Calculated properties

At the BLYP level, a (11-20)-oriented NiSnSb2 surface [P3m1] (film thickness 8.2 Å) shows a work function φ of 3.76 eV. According to r²SCAN+D3(BJ)-ATM+SOC, As substituting for Si (3-fold site) in ZrPtSi2 [Cmcm] (1 in 36) has a near-Fermi-level density of states (DOS, window half-width ≈ 0.4 eV) of 0.235 states/eV per atom. According to LDA+U, MgZn2S2Se [Cm] has a theoretical largest energy gap near the Fermi level of 2.095 eV and a theoretical E_LUMO − E_HOMO of 2.095 eV. At the MACE-MPA-0 (machine-learned potential) level, HfNbSeSTe2 [P1] (remark: doubtful: it includes the strain energy of another functional's geometry) shows a heat of formation of -0.90 eV/atom.